Simulation summary

When Sn2CaK2S4 (C2/m) is calculated with r²SCAN+rVV10, the mean electron effective mass is 0.49 m_e.
We ran r2SCAN on V2Cd2CuO8 (P-1) and found that its mean electron effective mass is 10.00 m_e.
When Rb3LaAs2O6 (P-3m1) is calculated with r2SCAN, the mean electron effective mass is 2.40 m_e.
When FePSe (P21/c) is calculated with r2SCAN, the mean electron effective mass is 2.90 m_e.
We ran r2SCAN on Am3GaO6 (Cmc21) and found that its mean electron effective mass is 25.00 m_e.
We ran r2SCAN on Hg3AsO4Br (P213) and found that its mean electron effective mass is 0.87 m_e.
We ran r2SCAN on Tc2RbCs3O8 (C2/m) and found that its mean electron effective mass is 3.50 m_e.
We ran r²SCAN+rVV10 on UPbNa2Se4 (P2/m) and found that its mean electron effective mass is 10.00 m_e.
When SrHAsO4 (P2/c) is calculated with r2SCAN, the mean electron effective mass is 0.47 m_e.
We ran r2SCAN on La5Y11O24 (P1) and found that its mean electron effective mass is 0.66 m_e.
When CsRbSnI4 (I4mm) is calculated with r²SCAN+rVV10, the mean electron effective mass is 0.21 m_e.
We ran r²SCAN+rVV10 on C12H9BrN4O (P-1) and found that its mean electron effective mass is 6.00 m_e.
When HgMgSe2 (R3m) is calculated with r²SCAN+rVV10, the mean electron effective mass is 0.09 m_e.
We ran r²SCAN+rVV10 on Ga4InAgTe8 (C2) and found that its mean electron effective mass is 0.18 m_e.
When AgC4N3 (Ima2) is calculated with r²SCAN+rVV10, the mean electron effective mass is 7.30 m_e.
When natroxalate (Na2C2O4) is calculated with r2SCAN, the mean electron effective mass is 3.00 m_e.
We ran r2SCAN on MgP2 (P43212) and found that its mean electron effective mass is 0.99 m_e.
When WZn2MgN4 (I-42m) is calculated with r2SCAN, the mean electron effective mass is 0.71 m_e.
When CsCrTeO6 (P312) is calculated with r2SCAN, the mean electron effective mass is 29.00 m_e.
When CaKP (P4/nmm) is calculated with r²SCAN+rVV10, the mean electron effective mass is 0.34 m_e.
When Cu3NiO9P2 (P21/c) is calculated with r²SCAN+U, the mean electron effective mass is 24.00 m_e.
When MoBiO4F (P21/c) is calculated with r2SCAN, the mean electron effective mass is 1.50 m_e.
We ran r2SCAN on La(OH)Se (P21/m) and found that its mean electron effective mass is 1.40 m_e.
We ran r2SCAN on PdAg2F6 (P42/mnm) and found that its mean electron effective mass is 1.40 m_e.